Computed values

crystal & case & method & remark & result \\
\hline
Pca2_1 ZrO₂ (010) slab in vacuum (6 cation layers) & polarization along c, H₂O adsorbed on both sides, 3 per side per 27 Å² surface cell & r²SCAN+rVV10 & not checked against measurements & polar displacement in the film's middle as a share of the bulk's (along the bulk's direction) 110 %; polar displacement of the cations relative to the anions in the film's middle (in-plane magnitude) 0.318 Å; polar displacement of the cations relative to the anions in the film's middle (out-of-plane magnitude) 0.000 Å \\
a free-standing (001) film of 4 cation layers cut from polar orthorhombic (Pca21) Hf0.5Zr0.5O2 & polar axis c, Hf and Zr in alternate planes, with 1 × (OH⁻ added on the positive face and H⁺ added on the negative face) per 26 Å² cell & r²SCAN+rVV10 & not checked against measurements & polar displacement in the film's middle as a share of the bulk's (along the bulk's direction) 112 %; polar displacement of the cations relative to the anions in the film's middle (in-plane magnitude) 0.031 Å; polar displacement of the cations relative to the anions in the film's middle (toward the positive face) 0.324 Å \\
Pca2_1 HfO₂ (100) slab in vacuum (6 cation layers) & polarization along c, H₂O adsorbed on both sides, 1 per side per 25 Å² surface cell & r²SCAN+rVV10 & not checked against measurements & polar displacement in the film's middle as a share of the bulk's (along the bulk's direction) 94 %; polar displacement of the cations relative to the anions in the film's middle (in-plane magnitude) 0.271 Å; polar displacement of the cations relative to the anions in the film's middle (out-of-plane magnitude) 0.000 Å \\